{"formula": "AgAu₄La₂Ge₃", "sg": "P-4m2, tetragonal", "xc": "GGA-PBEsol", "DOS within ~0.4 eV of E_F [states/eV per atom]": 0.442}
{"formula": "Ti4GeSi", "sg": "P4/mcc", "xc": "LDA", "DOS within ~0.4 eV of E_F [states/eV per atom]": 0.682}
{"formula": "Zr₅Sc₃N₈", "sg": "R-3m, rhombohedral", "case": "substitutional carbon on the nitrogen site (C_N) (next to 3 Sc and 3 Zr), 1/16 substitution", "xc": "GGA-PBEsol", "DOS within ~0.4 eV of E_F [states/eV per atom]": 0.251}
{"formula": "TiCoPdGa", "sg": "I-4m2", "case": "Zn substituting for Ga, 1 in 8", "xc": "HSE06", "DOS within ~0.4 eV of E_F [states/eV per atom]": 0.225}
{"formula": "PdMoTi₂", "sg": "P4/mmm, tetragonal", "xc": "vdW-DF2", "DOS within ~0.4 eV of E_F [states/eV per atom]": 0.767}
{"formula": "Ru₂TaTi₃", "sg": "P4/mmm, tetragonal", "xc": "r2SCAN+SOC", "DOS within ~0.4 eV of E_F [states/eV per atom]": 0.612}
{"formula": "TaNbMo6", "sg": "P4/mmm", "case": "neutral Nb-on-Ta antisite, 32-atom cell", "xc": "mBEEF", "DOS within ~0.4 eV of E_F [states/eV per atom]": 0.519}
{"formula": "A15 PdV₃", "case": "substitutional silver on the palladium site (Ag_Pd), 1/8 substitution", "xc": "r2SCAN+SOC", "DOS within ~0.4 eV of E_F [states/eV per atom]": 1.267}